Computed values

1. Me-amd_ads → CH3NC(CH3)NCH2_ads + H_ads on Al/Ru-terminated RuAl(110), Me-amd: N,N'-dimethylacetamidinate: RPBE//rev-vdW-DF2 (remark: not checked against measurements) reaction energy (each species adsorbed separately) -0.13 eV
2. uncharged aqueous species [Sn(HSO4)(SO4)(OH)(H2O)3], octahedral, singlet, ligand bound by 2 sulfuryl O, protonated at sulfuryl O; ligand, in any protonation state: sulfate: B3LYP-D4/C-PCM with no outer waters highest harmonic wavenumber 3764 cm-1
3. amorphous In-Zn-O with In:Zn = 2:1, In atom (bonded to 6 O; 2.82 Å from the defect) at interstitial H (charge -1; as a hydroxyl; nearest metals Zn at 2.1 Å, Zn at 2.4 Å, In at 2.7 Å, In at 2.8 Å and In at 2.9 Å): r2SCAN (remark: not checked against measurements; a learned potential made the glass; it may ionize in a larger cell; metals trap two of the electrons, and in HSE06 such forms are almost never as stable as charge +1; without the cell's charged background, about 0.2 eV higher per unit of positive charge; with the core hole its sign may differ) initial-state In 1s binding-energy shift (relative to its element's mean in the defect-free film) 0.88 eV, initial-state In 1s binding-energy shift (relative to the same atom without the defect) 0.13 eV
4. HfC [Fm-3m], Sb migration by the vacancy mechanism, on C's site, paired with a vacancy of C, rich limits set by the pure elements or spontaneous vacancies, ignoring other compounds: RPBE on r²SCAN geometries (remark: the same calculation in r2SCAN missed its lab check; diffusion in real samples may be far faster) activation energy of diffusion with equilibrium vacancies (Hf-rich) 3.43 eV, activation energy of diffusion with equilibrium vacancies (C-rich) 4.55 eV
5. As-doped ZnTe (F-43m, 6.25% of Te sites substituted, 1.1×10²¹ cm⁻³), neutral dopants in a periodic supercell, lattice constants fixed at the undoped r2SCAN+rVV10 values, without SOC: r2SCAN (remark: the same calculation in HSE06 missed its lab check) calculated change in the band gap on doping (between the host-like band edges) -0.095 eV
6. Pt_2 cluster supported on bare rutile TiO2(110), non-reacted adsorption configuration: PBEsol (remark: the same calculation in r2SCAN+rVV10 missed its lab check; the heaped form may be barely stable, or a saddle; depends on the slab's thickness) energy of the heaped or upright form less the flat-lying form 1.03 eV
7. reaction Al(CH3)2(Cp)* → Al(CH3)2* + (Cp)* on Al/Rh-terminated RhAl(110): harmonic transition-state theory on RPBE//rev-vdW-DF2 (remark: an adsorbate's ring lies on the surface, and has nearly left its metal; only an estimate, as no saddle converged) log10 of the forward rate constant in s⁻¹ (200 °C) 12.6, log10 of the forward rate constant in s⁻¹ (300 °C) 12.8, log10 of the forward rate constant in s⁻¹ (400 °C) 13.0
8. amorphous indium gallium oxide (1:5 In:Ga) with one O replaced by F, Ga–O bond distances of 1.84, 1.90 and 1.98 Å at this oxygen site before the defect is introduced: DD-PBE0 (remark: a learned potential made the glass; not checked against measurements; one site in one model) reaction energy of filling the O vacancy (negative if favourable) (from ½F2, charge +2 when empty and +1 when filled, Fermi level at the conduction band minimum) -4.22 eV